Computed values

formula, symmetry, system, method, remark, result
clean (0001) surface of ruthenium, -, "Mo atom (bonded to 6 F, and to Ru of the surface) of intact adsorbed MoF6, surface coverage 0.99 nm⁻²", PBEsol ΔSCF on r2SCAN+rVV10 geometries, "its lab check passed, but had no case like this; its calibration, in a metal, may not carry over; at best metastable, as a reacted form is lower; less sure for a transition metal in a compound", "Mo 3d5/2 core-level binding energy (CLBE, Fermi-level reference, aligned to one measured peak) 230.27 eV"
vapor-phase SbO(OH)₂ splitting into neutral SbO(OH) and OH fragments, -, -, CCSD(T)//ωB97X-D3(BJ), not checked against measurements, energy required to break the bond at T = 0 K 1.77 eV
interstitial Cl in amorphous Ga-Zn oxide (Ga:Zn = 2:1), -, "at a site where it rests at charge -1 as a chloride ion, with Cl bonded to Ga at 2.36 Å, Fermi level at the conduction band minimum, against ½Cl2", DD-PBE0, a learned potential made the glass; not checked against measurements; one site in one model, ΔEf (charge -1) -2.28 eV
a-InGaZnO₄, -, "O atom (neighbours Zn at 2.04 Å (which has 4 O), In at 2.11 Å (4 O), In at 2.16 Å (5 O), In at 2.22 Å (6 O); 3.15 Å from the defect) at an O vacancy (charge +1; the missing O was bonded to 1 In and 2 Ga; nearest metals Ga at 2.2 Å, In at 2.3 Å, Ga at 2.9 Å, In at 2.9 Å and Zn at 3.6 Å)", r2SCAN, not checked against measurements; a learned potential made the glass; this form is never the stable one in HSE06, ¹⁷O isotropic hfcc -43.6 MHz; smallest-magnitude ¹⁷O A-tensor principal component -33.0 MHz; intermediate-magnitude principal value of the ¹⁷O hyperfine tensor -33.2 MHz; principal value of A(¹⁷O) with the largest magnitude -64.5 MHz
Si, Fd-3m, "interstitial C at the perfect 60° dislocation, Burgers vector 1/2⟨110⟩, line along ⟨110⟩, glide plane (111), core structure: glide set, with a 5/7 ring and its core atoms paired along the line, one defect per 15.4 Å of line", HSE06 on r2SCAN geometries, not checked against measurements, equilibrium charge state q at the dislocation core for EF = E_VBM + Eg/2 0.00 e; equilibrium charge state q in the bulk for EF = E_VBM + Eg/2 0.00 e; Fermi level above the bulk VBM at which the defect in the bulk changes between charge states +1 and 0 0.32 eV; Fermi level above the bulk VBM at which the defect in the bulk changes between charge states 0 and -1 1.02 eV
intermetallic Ru₂Al₃, "I4/mmm, no. 139", diffusion of interstitial O, RPBE on rescaled r2SCAN geometries, not checked against measurements, "Em (3D diffusion, without ZPE) 2.21 eV; 3D diffusion barrier with r2SCAN zero-point correction 2.19 eV"
non-crystalline In–Ga–Zn oxide with [In]:[Ga]:[Zn] = 1:3:6, -, "O atom (bonded to 1 In, 1 Ga and 2 Zn; 2.99 Å from the defect) at an O vacancy holding two H (charge +2; as one H on metal and a hydroxyl; the missing O was bonded to 1 In, 1 Ga and 2 Zn; nearest metals Ga at 1.9 Å, Zn at 2.0 Å, Zn at 2.2 Å, In at 3.1 Å and Ga at 3.5 Å)", r2SCAN, "not checked against measurements; a learned potential made the glass; without the cell's charged background, about 0.2 eV higher per unit of positive charge; with the core hole its sign may differ", "O 1s XPS binding energy shift (initial-state approximation) referenced to the mean of all O sites in the defect-free film 0.63 eV; O 1s binding energy shift without final-state effects, relative to the same atom in the absence of the defect 0.11 eV"
the reaction Al(N(CH3)2)(CH3)* → Al(N(CH3)2)* + CH3* on Mo(110), -, -, rev-vdW-DF2, this method puts whole depositions too far uphill, "energy change of the surface reaction, each species adsorbed on its own -0.20 eV"
wurtzite-type Al₀.₇₅Sc₀.₂₅N with gallium substituted on 8.33% of the cation sites, -, "(0001)-oriented film at +1% epitaxial strain, biaxial, one Al₃₂Sc₁₂Ga₄N₄₈ special quasirandom structure, uniform switching through the hexagonal layered (h-BN-type) phase", LDA, not checked against measurements, "transition-state energy for polarization switching, relative to the initial polar state 200.1 meV per formula unit; energy difference between the reversed and initial states at fixed dopant positions 4.5 meV per formula unit"
zinc-blende Si₀.₅Ge₀.₅, -, "F interstitial, ordered alloy, total magnetic moment 0 μB for q = +1 and 1 μB for q = 0", HISS, the same atoms are lower as another defect; one charge is never the lowest (negative U); this method missed its lab check, (+1/0) thermodynamic transition level above the valence band edge 1.08 eV; (+1/0) thermodynamic transition level below the conduction band edge 0.27 eV
bare tungsten(110), -, "reaction C2F3O* → CF3* + CO* at a full inhibitor layer of CF3COOH (bound by CF3COOH → C2OF3* + O* + ½ H2; 3.4 per nm²), surface cell area 1.48 nm²", transition-state theory on rev-vdW-DF2//r2SCAN+rVV10, r2SCAN+rVV10 missed its lab check on layers' densities and losses; the products may lie far above their lowest places, "lg(k_rev/s⁻¹), T = 250 °C 7.2"
Ca5Hg3, I4/mcm, r2SCAN structure, r2SCAN, -, ballistic conductance per unit area across the (001) plane 0.365 ×10¹⁵ S/m²; ballistic conductance per unit area across the (100) plane 0.301 ×10¹⁵ S/m²; ballistic conductance per unit area across the (110) plane 0.320 ×10¹⁵ S/m²; ballistic conductance per unit area across the (101) plane 0.332 ×10¹⁵ S/m²; ballistic conductance per unit area across the (111) plane 0.333 ×10¹⁵ S/m²
amorphous In-Ga oxide (In:Ga = 1:5), -, "Ga atom (bonded to 4 O; to 6 O without the defect; 2.07 Å from the defect) at an O vacancy (charge 0; the missing O was bonded to 2 In and 2 Ga; nearest metals In at 2.0 Å, In at 2.0 Å, Ga at 2.1 Å, Ga at 2.5 Å and Ga at 3.1 Å)", r2SCAN, such values missed their lab check; a learned potential made the glass, ⁷¹Ga quadrupole coupling C_Q (eQV_zz/h) 29.2 MHz; EFG asymmetry parameter η 0.73
diffusion of subsurface O toward the Ta(110) surface, -, "1.6 O atoms/nm², from the most stable subsurface site within 2.15 Å of the surface to the most stable surface site", rev-vdW-DF2, -, "effective barrier for the overall process, ZPE not included 0.18 eV; zero-point vibrational energy (ZPVE) correction to the barrier height -0.02 eV; preexponential factor A at 300 °C 6.2e+12 s⁻¹"
GaN (gallium nitride), -, "O interstitial, charge 0, Cs symmetry, local vibrational mode: the 2nd highest of 3, in a phonon gap", r2SCAN, -, mode kinetic energy fraction on N at 1.46 Å from the defect's O 0.58; fractional contribution of the defect's oxygen atom to the kinetic energy of the mode 0.10; fraction of the mode's kinetic energy on a nearby Ga atom (larger contribution of 2 such atoms) 0.07; normalised kinetic energy distribution (KED) weight of the Ga atom contributing less to the mode out of 2 nearby 0.07; kinetic energy fraction of the mode localized on a Ga neighbor at 1.95 Å from the defect O 0.06
•Ga≡N3 defect near the Si₃N₄/GaN(11̄00) interface, -, "0.7 Å into the GaN from interface 1, total charge 0, reaction: Ga• + H2 → Ga-H + H", HSE06, "one path at one site in one model; the end was held apart, and is no minimum; a doubtful saddle; no saddle lies above both ends; not checked against measurements", reverse barrier 0.00 eV